Calculated properties

1. HfCdAg2S2Te2 (space group Fmm2): PET-OMat-S (machine-learned potential) heat of formation -0.53 eV atom⁻¹
2. ZrTiGeS6 (space group P3m1): DFT-PBEsol (remark: doubtful: it includes the strain energy of another functional's geometry) heat of formation -1.09 eV atom⁻¹
3. GaInCuAuTeSe3 (space group P1): DFT-HSE06 heat of formation -0.47 eV atom⁻¹
4. NiCuMoTi3 (space group I4/mmm): DFT-HSE06 heat of formation -0.13 eV atom⁻¹
5. Ga2Al2S5Se (space group C2): DFT-HSE06 heat of formation -0.84 eV atom⁻¹
6. Sr2SH2 (space group I4/mmm): DFT-PBEsol heat of formation -1.16 eV atom⁻¹
7. Ni2SrSi2N (space group I4/mmm): DFT-PBEsol heat of formation -0.84 eV atom⁻¹
8. Ga5P2AsSb2 (space group R3m): DFT (LDA) (remark: doubtful: it includes the strain energy of another functional's geometry) heat of formation -0.20 eV atom⁻¹
9. Rh2Re (space group Cmcm): r²SCAN+rVV10 heat of formation -0.20 eV atom⁻¹
10. Au3Ba2Ge (space group Pmm2): DFT-HSE06 heat of formation -0.66 eV atom⁻¹
11. ZnIrY (space group Cmcm): DFT-PBEsol heat of formation -0.65 eV atom⁻¹
12. Co3Fe (space group R-3m): DFT-PBEsol heat of formation 0.05 eV atom⁻¹